| Crystal | System | Functional | Remark | Result |
|---|---|---|---|---|
| Ag diffusion in the Cu bulk | - | r²SCAN+rVV10 | the same calculation in r2SCAN missed its lab check | Arrhenius activation energy for diffusion, including any point-defect formation term 1.92 eV |
| transgranular (lattice) diffusion of Sn in fcc Ir | - | DFT (PBEsol) | the same calculation in r2SCAN missed its lab check | Arrhenius activation energy for diffusion, including any point-defect formation term 4.21 eV |
| Cu self-diffusion along the coincidence interface of Cu(111) with Ti-terminated TiN(111) | matched at 4:3 surface cells, rotated by 30°, TiN strained by -2.4% and -2.4% | r2SCAN meta-GGA | this method missed its lab check; an idealized interface | activation energy Q for diffusion parallel to [-101], incl. any defect formation 1.44 eV; activation energy Q for diffusion parallel to [1-21], incl. any defect formation 1.44 eV; change in diffusion activation energy from bulk to boundary (direction of lowest activation energy) -0.52 eV |
| intergranular chlorine diffusion along the Σ3(112)[1-10] symmetrical tilt boundary in fcc rhodium | - | DFT (PBEsol) | the same calculation in r2SCAN missed its lab check | activation energy Q for diffusion parallel to [1-10], incl. any defect formation 1.33 eV; activation energy Q for diffusion parallel to [11-1], incl. any defect formation 2.47 eV |
| N diffusion along the (11-23)[1-100] symmetric tilt grain boundary in hcp Ru | - | DFT (PBEsol) | the same calculation in r2SCAN missed its lab check | activation energy Q for diffusion parallel to [1-100], incl. any defect formation 0.75 eV; activation energy Q for diffusion parallel to [11-2-2], incl. any defect formation 1.07 eV; change in diffusion activation energy from bulk to boundary (direction of lowest activation energy) -0.32 eV; Qgb − Qv + E_seg (minimum over directions, E_seg < 0 for segregation) -1.90 eV |
| H migration along the N-terminated Ir(111)/TiN(111) coincidence interface | lattices matched 16:13 by surface cells, in-plane rotation 13.9°, TiN lattice strained to fit by 0.8% and 0.8% | RPBE | the same calculation in r2SCAN missed its lab check; an idealized interface | activation energy Q for diffusion parallel to [-101], incl. any defect formation 0.81 eV; activation energy Q for diffusion parallel to [1-21], incl. any defect formation 0.81 eV; change in diffusion activation energy from bulk to boundary (direction of lowest activation energy) 0.49 eV; Qgb − Qv + E_seg (minimum over directions, E_seg < 0 for segregation) -0.52 eV |
| intergranular magnesium diffusion along the Σ3(111)[1-10] symmetrical tilt boundary in fcc aluminum | - | r2SCAN meta-GGA | this method missed its lab check | activation energy Q for diffusion parallel to [1-10], incl. any defect formation 1.39 eV; activation energy Q for diffusion parallel to [11-2], incl. any defect formation 1.39 eV; change in diffusion activation energy from bulk to boundary (direction of lowest activation energy) -0.06 eV; Qgb − Qv + E_seg (minimum over directions, E_seg < 0 for segregation) -0.09 eV |
| Si diffusion along the coincidence interface of Rh(111) with Si-terminated 3C-SiC(111) | matched at 4:3 surface cells, rotated by 30°, SiC strained by 0.7% and 0.7% | DFT (PBEsol) | the same calculation in r2SCAN missed its lab check; an idealized interface | activation energy Q for diffusion parallel to [-101], incl. any defect formation 2.74 eV; activation energy Q for diffusion parallel to [1-21], incl. any defect formation 2.74 eV; change in diffusion activation energy from bulk to boundary (direction of lowest activation energy) -0.50 eV; Qgb − Qv + E_seg (minimum over directions, E_seg < 0 for segregation) -0.57 eV |
| S diffusion along the coincidence interface of Ir(111) with N-terminated WC-type TaN(0001) | matched at 16:13 surface cells, rotated by 13.9°, TaN strained by 2.7% and 2.7% | r2SCAN meta-GGA | this method missed its lab check; an idealized interface | activation energy Q for diffusion parallel to [-101], incl. any defect formation 1.70 eV; activation energy Q for diffusion parallel to [1-21], incl. any defect formation 1.70 eV; change in diffusion activation energy from bulk to boundary (direction of lowest activation energy) -1.02 eV; Qgb − Qv + E_seg (minimum over directions, E_seg < 0 for segregation) -3.51 eV |
| Sn diffusion along the coincidence interface of Mo(001) with TiN(001) | lattices matched 8:9 by surface cells, in-plane rotation 45°, TiN lattice strained to fit by -0.7% and -0.7% | RPBE | the same calculation in r2SCAN missed its lab check; an idealized interface | activation energy Q for diffusion parallel to [010], incl. any defect formation 2.74 eV; activation energy Q for diffusion parallel to [-100], incl. any defect formation 2.74 eV; change in diffusion activation energy from bulk to boundary (direction of lowest activation energy) -0.98 eV; Qgb − Qv + E_seg (minimum over directions, E_seg < 0 for segregation) -2.19 eV |
| Ta diffusion along the Σ5 (210)[001] symmetric tilt grain boundary in bcc Mo | - | DFT (PBEsol) | the same calculation in r2SCAN missed its lab check; may depend on the cell's width | activation energy Q for diffusion parallel to [001], incl. any defect formation 2.64 eV; activation energy Q for diffusion parallel to [1-20], incl. any defect formation 3.80 eV; change in diffusion activation energy from bulk to boundary (direction of lowest activation energy) -1.65 eV; Qgb − Qv + E_seg (minimum over directions, E_seg < 0 for segregation) -1.78 eV |